Crystal & Symmetry & Case & Theory & Remark & Result \\
\hline
Ni₂CuTi & #139 & - & PET-OMat-S (machine-learned potential) & - & formation energy -0.35 eV/atom \\
ordered Ga₀.₅Al₀.₅P₀.₂₅As₀.₇₅ & #42 & -1.5% biaxial strain in the (001) plane & r²SCAN & - & volume 21.8 Å³/atom \\
yttrium orthoaluminate (YAlO₃) & #167 & on the lattice of PrAlO3 & HSE & - & calculated band gap Eg 6.76 eV \\
Zr₂TiCu & #123 & - & SOGGA & - & density of states within about 0.2 eV of the Fermi energy 0.784 states/eV per atom; ⟨vF⟩ 3.046 10⁵ m/s \\
Al2Si2S3O3 & P1 & - & r²SCAN & - & volume 14.4 Å³/atom \\
SrMg₅P₄ & #164 & - & rMS-RPBEl & - & volume 21.9 Å³/atom \\
ordered In₀.₂₅Ga₀.₂₅Al₀.₅N & #82 & +3% biaxial strain in the (001) plane & GGA-PBEsol & without LO-TO splitting & top zone-centre optical mode 686 cm-1 \\
WAu₅ & #65 & - & r2SCAN+rVV10 & - & formation energy 0.40 eV/atom \\
CaMg₂P₂ & #164 & - & B3PW91 & - & lowest ω_opt(Γ) (< 0 if imaginary) 163.1 cm-1 \\
GaAl₂As₃ & #157 & - & DD-r2SCANH & - & calculated minimum vertical band gap 2.091 eV \\
Y₃Au₂Si & #123 & - & GGA-PBEsol & without LO-TO splitting & top zone-centre optical mode 241 cm-1 \\
ordered ZrNiGe₀.₅Si₀.₅ & #99 & - & GGA-PBEsol & - & ρλ perpendicular to the c-axis 14.12 10⁻¹⁶ Ω m²; product of resistivity and electron mean free path along the c direction 35.77 10⁻¹⁶ Ω m²; ν_VRH 0.268; polycrystalline longitudinal elastic wave velocity vl 6.232 km s⁻¹; polycrystalline transverse sound velocity 3.509 km s⁻¹; Debye temperature from elastic constants 469.8 K \\